## low-density amorphous InGaZnO4 (5.24 g/cm³), In atom (bonded to 6 O at 2.10 to 2.38 Å), defect-free, melt-quenched sample 5
HSE06 on r2SCAN geometries results
remark: such values missed their lab check, which had only other elements; a learned potential made the glass; the sign means little, as η is near 1
¹¹⁵In NQCC (C_Q): -198 MHz

## amorphous InGaZnO_x (In/Ga/Zn molar ratio 3/2/1), In atom (bonded to 6 O at 2.06 to 2.27 Å), defect-free, melt-quenched sample 2
r2SCAN results
remark: such values missed their lab check, which had only other elements; a learned potential made the glass; the sign means little, as η is near 1
¹¹⁵In NQCC (C_Q): -236 MHz
electric field gradient asymmetry parameter: 0.90

## amorphous InGaZnO_x (In/Ga/Zn molar ratio 1/1/4), In atom (bonded to 5 O; 2.92 Å from the defect) at interstitial H (charge +1; as a hydroxyl; nearest metals Zn at 2.5 Å, In at 2.6 Å, Ga at 2.7 Å, In at 2.8 Å and Zn at 2.9 Å)
HSE06 on r2SCAN geometries results
remark: such values missed their lab check, which had only other elements; a learned potential made the glass
¹¹⁵In NQCC (C_Q): -214 MHz

## amorphous In2O3, In atom (bonded to 6 O at 2.06 to 2.38 Å), defect-free, melt-quenched sample 3
r2SCAN with semicore states results
remark: such values missed their lab check, which had only other elements; a learned potential made the glass
¹¹⁵In NQCC (C_Q): 297 MHz

## amorphous In-Zn oxide (In:Zn = 5:1), In atom (bonded to 6 O at 2.08 to 2.33 Å), defect-free, quenched sample 1
HSE06 on r2SCAN geometries results
remark: such values missed their lab check, which had only other elements; a learned potential made the glass
¹¹⁵In NQCC (C_Q): 182 MHz

## amorphous InGaZnO_x (In/Ga/Zn molar ratio 4/1/1), In atom (with a share of the trapped electrons; neighbours O at 2.16, 2.23, 2.37 and 2.38 Å; nearest metal In at 2.97 Å; 3.39 Å from the defect) at interstitial H (charge -1; as a hydroxyl; nearest metals In at 2.4 Å, Zn at 2.6 Å, In at 2.8 Å, In at 2.8 Å and In at 3.1 Å)
r2SCAN results
remark: such values missed their lab check, which had only other elements; a learned potential made the glass; metals trap two of the electrons, and in HSE06 such forms are almost never as stable as charge +1; includes a lasting rearrangement of the glass; the sign means little, as η is near 1
¹¹⁵In NQCC (C_Q): 221 MHz
electric field gradient asymmetry parameter: 1

## amorphous In-Ga-Zn oxide (In:Ga:Zn = 5:1:6), In atom (bonded to 5 O; 4.00 Å from the defect) at an O vacancy holding one H (charge -1; as H on metal; the missing O was bonded to 3 In; nearest metals In at 1.9 Å, In at 2.2 Å, In at 2.4 Å, In at 2.5 Å and Ga at 3.6 Å)
LAK on r2SCAN geometries results
remark: such values missed their lab check, which had only other elements; a learned potential made the glass; it may ionize in a larger cell; metals trap two of the electrons, and in HSE06 such forms are almost never as stable as charge +1; includes a lasting rearrangement of the glass
¹¹⁵In NQCC (C_Q): -173 MHz

## amorphous In-Zn-O with In:Zn = 1:3, In atom (bonded to 6 O; 3.67 Å from the defect) at an O vacancy (charge 0; the missing O was bonded to 2 In and 2 Zn; nearest metals Zn at 1.5 Å, In at 1.9 Å, In at 2.4 Å, Zn at 2.6 Å and Zn at 3.0 Å)
HSE06 on r2SCAN geometries results
remark: such values missed their lab check, which had only other elements; a learned potential made the glass; it may ionize in a larger cell; includes a lasting rearrangement of the glass
¹¹⁵In NQCC (C_Q): 116 MHz